Computed values

Formula  Symmetry  Case  Functional  Remark  Result
Cs2Mg2SbBi  #99  -  r2SCAN  -  crystallographic density Dx 4.742 g/cm^3; mean nearest-neighbour distance 3.265 Å; lattice parameter a 4.986 Å; unit cell dimension c 9.089 Å; mean Cs-site bond distance (CN = 13) 4.128 Å
Rb2MgI3Cl  #71  -  LDA  doubtful: the cell and its end members may not have kept one structure  formation energy referenced to the I4/mmm phases of Rb2MgI4 and Rb2MgCl4 -17.94 meV atom⁻¹
NbIrAgAl  F-43m  -  HISS  without LO-TO splitting  top zone-centre optical mode 267 cm-1
KHS  #11  +2.4% biaxial strain in the (001) plane, other dimensions held  LDA  doubtful: it relaxed to a cell whose proportions differ from the given one's by over 8%  calculated bandgap energy 3.05 eV
HfPtSe2Te2  #6  -  optB88-vdW  -  N(E) within ~0.2 eV of EF 0.161 states/eV per atom
Sr2C3  #58  -  vdW-DF3-opt1  -  formation energy -0.13 eV per atom
Ga3Al3P4As2  #156  -  r2SCAN  -  average volume per atom 21.2 Å³ per atom
Pt2P3N  #4  -  PBEsol  -  formation energy -0.45 eV per atom